| formula | case | theory | remark | H dissociation energy to interstitial H 4.9 Å into a-InGa3Zn2O8, E_F at the VBM of a-InGa3Zn2O8 [eV] | H binding energy relative to interstitial H 4.9 Å into a-InGa3Zn2O8, positive if bound, E_F at midgap of a-InGa3Zn2O8 [eV] | H binding energy relative to interstitial H 4.9 Å into a-InGa3Zn2O8, positive if bound, E_F at the CBM of a-InGa3Zn2O8 [eV] |
|---|---|---|---|---|---|---|
| Sn_Ga with added H near the a-HfO2/a-InGa3Zn2O8 interface | 1.2 Å into the amorphous InGa3Zn2O8 from interface 1 | r2SCAN | one site in one model; includes a wider rearrangement of the stack; not checked against measurements | 0.03 | 0.03 | 0.03 |